Simulation summary

We ran PET-OMat-S (machine-learned potential) on a Mg substitutional on In in Ba₂In₂O₅ (space group C2/m, No. 12) (1 of 8 replaced) and found that its energy of substitution is -0.8 eV.

When an Ag substitutional on Ni in MgNi₂Sb (space group Fm-3m, No. 225) (1 of 16 replaced) is calculated with SevenNet-l3i5 (machine-learned potential), the energy of substitution is 0.6 eV.